Experiment gives HgTe (F-43m) an ionisation energy of 5.5 eV (photoelectric threshold). At the PBEsol+D3 level, the (10-10) surface of wurtzite HgTe (P63mc) (16.0 Å film) shows an IP of 4.95 eV.
At the GGA-PBE level, the (010) facet of orthorhombic Ge2 N2 O1 (#36) (11.7-Å-thick slab) shows an IP of 6.62 eV.
At the TPSS level, the (001) surface of AlTaO4 (C2/m) (18.6 Å film) shows an IP of 6.86 eV.
According to LDA, the (001) facet of monoclinic YNbO₄ (yttrium niobate) (#13) (7.9-Å-thick slab) has an IP of 7.33 eV.
According to GGA-PBEsol, the (0001) facet of A-type scandium oxide (11.1-Å-thick slab) has an IP of 7.03 eV.
In the lab, SnS2 (P-3m1) shows an ionisation energy of 6.54 eV. At the LDA level, a sheet of 2H-tin disulfide (#164) (1-layer-thick film) shows an IP of 6.92 eV.
At the GGA-PBE level, the (112̄0) facet of rhombohedral ordered Mg₀.₅Zn₀.₅O (#166) (7.5-Å-thick slab) shows an IP of 4.40 eV.
At the HSE06@PBE level, a sheet of Sb2 Se1 Te2 (remark: doubtful) shows an IP of 5.21 eV.
At the GGA-PBEsol level, the (11-20) surface of CdInAlO4 (R3m) (5.0 Å film) shows an IP of 5.69 eV.
According to HSE06, a (010) film of SiO2 (about 9 Å thick) has an IP of 7.71 eV.
According to GGA-PBE, the (110) facet of cubic Ag1 Cs2 F6 Y1 (#225) (13.3-Å-thick slab) has an IP of 5.92 eV.
At the GGA-PBE level, the (110) facet of B1 lithium chloride (3.6-Å-thick slab) shows an IP of 7.12 eV.